Calculated properties

## Si-doped monoclinic Hf₀.₅Zr₀.₅O₂ (P21/c) with 6.25% of cation sites substituted, epitaxially strained to the (111) plane of the polar phase at -3% biaxial strain, in its own lowest-energy orientation, single Hf₁₅Zr₁₅Si₂O₆₄ SQS
DFT-PBEsol results
remark: not checked against measurements; the monoclinic phase is strongly distorted
εr^S (static, mean): 21.8
static permittivity normal to the film at fixed strain, with its long axis at about 55° to the film's normal, its twofold axis at about 55° to the film's normal and the normal within its acute angle: 20.1
mean high-frequency relative permittivity: 5.05
smallest principal static relative permittivity, strain-clamped: 16.6
median principal value of the static relative permittivity tensor, constant strain: 21.1
highest principal static k value at fixed strain: 27.7

## charge-compensated Mg-doped tetragonal ZrO₂ (P42/nmc) with Mg on 6.25% of cation sites and vacancies on 3.12% of O sites, epitaxially strained to the (111) plane of the polar phase at +2% biaxial strain, in its own lowest-energy orientation, single Zr₃₀Mg₂O₆₂ SQS
DFT-r2SCAN results
remark: the same calculation in r2SCAN+rVV10 missed its lab check; the tetragonal cell is distorted, and is tetragonal only on average
εr^S (static, mean): 32.1
static permittivity normal to the film at fixed strain, with its fourfold axis at about 55° to the film's normal: 26.3
smallest principal static relative permittivity, strain-clamped: 21.2
median principal value of the static relative permittivity tensor, constant strain: 33.1
highest principal static k value at fixed strain: 42.0

## C-substituted Pca2₁ Hf₀.₅Zr₀.₅O₂, 6.25% of cation sites, zero stress, one Hf₁₅Zr₁₅C₂O₆₄ special quasirandom structure (SQS)
DFT-PBEsol results
εr^S (static, mean): 22.7
ε11^S (static, a = long axis): 20.5
b-axis static k value at fixed strain: 23.4
static dielectric tensor component ε33 at fixed strain, with 3 along the polar axis c: 24.2

## coherent rutile TiO₂/HfO₂ multilayer with periodic (001) stacking, 7 and 1 cation planes in turn, stress-free, space group Pmna, the ideal rutile cell's axes a ≤ b, single domain at 0 K and fixed strain
r2SCAN+rVV10 with PBEsol's Born charges and ε∞ results
remark: this method missed its lab check; undoped rutile TiO2 comes out much too soft
mean zero-frequency dielectric permittivity ε(0): 188
static εr normal to the layers: 259
static εr (E ∥ a): 152
total (electronic + ionic) dielectric constant along b: 152
c-axis static dielectric constant: 259

## monoclinic (P21/c) HfO2, clamped to the polar phase's (001) plane at -1% biaxial strain, in its own lowest orientation
DFT (LDA) results
remark: not checked against measurements
εr^S (static, mean): 17.0
ε⊥ at constant strain (long axis ∥ film normal, twofold axis in the film plane): 14.3
mean high-frequency relative permittivity: 5.01
smallest principal static relative permittivity, strain-clamped: 14.0
median principal value of the static relative permittivity tensor, constant strain: 17.9
highest principal static k value at fixed strain: 19.1

## tetragonal P42/nmc ZrO₂ with Y substituting 6.25% of the cation sites and F substituting 3.12% of the anion sites, zero stress, one Zr₃₀Y₂O₆₂F₂ special quasirandom structure (SQS)
r2SCAN+rVV10 results
remark: this method missed its lab check
εr^S (static, mean): 48.1
smallest principal static relative permittivity, strain-clamped: 18.9
median principal value of the static relative permittivity tensor, constant strain: 61.4
highest principal static k value at fixed strain: 64.0

## vacancy-compensated La-doped HfO₂ (monoclinic, P21/c) with 6.25% La on cation sites and 1.56% vacancies on O sites, epitaxially strained to the (001) plane of the polar phase at +2% biaxial strain, in its own lowest-energy orientation, single Hf₃₀La₂O₆₃ SQS
DFT-PBEsol results
remark: not checked against measurements
εr^S (static, mean): 19.2
clamped static ε⊥ with the long axis and the twofold axis in-plane: 22.0
mean high-frequency relative permittivity: 4.92
smallest principal static relative permittivity, strain-clamped: 16.3
median principal value of the static relative permittivity tensor, constant strain: 19.3
highest principal static k value at fixed strain: 22.0

## anatase-phase TiO₂ with 1 Ti replaced by Sc and 1 O replaced by Cl in a cell of 8 formula units, most stable ordering identified (P1), optimized at zero stress, undistorted anatase axes labeled so that a ≤ b, single-domain state at 0 K and fixed strain
r2SCAN+rVV10 with PBEsol's Born charges and ε∞ results
remark: this method missed its lab check; a very soft mode makes the permittivity uncertain along one axis; functionals give different space groups; the cell is polar, so this may be a frozen ferroelectric's response
mean zero-frequency dielectric permittivity ε(0): 80.1
static εr (E ∥ a): 48.5
total (electronic + ionic) dielectric constant along b: 166
c-axis static dielectric constant: 26.2

## Si-doped monoclinic ZrO₂ (P21/c) with 12.5% of cation sites substituted, zero stress, one Zr₂₈Si₄O₆₄ special quasirandom structure (SQS)
DFT-r2SCAN results
remark: the monoclinic phase is strongly distorted; a more distorted form of the stress-free monoclinic phase is lower
εr^S (static, mean): 21.8
smallest principal static relative permittivity, strain-clamped: 18.2
median principal value of the static relative permittivity tensor, constant strain: 22.1
highest principal static k value at fixed strain: 24.9

## perovskite BaTiO3 with 1 N for O and 1 F for O in 8 formula units, lowest arrangement found, stress-free, space group Cm, pseudocubic axes a ≤ b ≤ c, single domain at 0 K and fixed strain
r2SCAN+rVV10 with PBEsol's Born charges and ε∞ results
remark: this method missed its lab check; functionals disagree over twofold along one direction; the cell is polar, so this may be a frozen ferroelectric's response
mean zero-frequency dielectric permittivity ε(0): 93.4
static εr (E ∥ a): 126
total (electronic + ionic) dielectric constant along b: 126
c-axis static dielectric constant: 28.0

## Ruddlesden-Popper Sr3Ti2O7 with 1 Ba for Sr in 2 formula units, stress-free, space group Cmmm, the ideal Ruddlesden-Popper cell's axes a ≤ b, single domain at 0 K and fixed strain
DFT-PBEsol results
remark: the same calculation in r2SCAN+rVV10 missed its lab check
mean zero-frequency dielectric permittivity ε(0): 180
static εr (E ∥ a): 255
total (electronic + ionic) dielectric constant along b: 255
c-axis static dielectric constant: 30.2

## Y/Ta co-substituted Pca2₁ HfO₂ (Y on 6.25% of cation sites, Ta on 6.25% of cation sites), (001) film, +2% epitaxial strain, one Hf₂₈Y₂Ta₂O₆₄ SQS supercell
DFT-r2SCAN results
remark: not checked against measurements
εr^S (static, mean): 25.6
ε⊥ (static, normal to the film plane, fixed strain): 25.9
mean high-frequency relative permittivity: 4.71
ε11^S (static, a = long axis): 20.8
b-axis static k value at fixed strain: 30.0
static dielectric tensor component ε33 at fixed strain, with 3 along the polar axis c: 25.9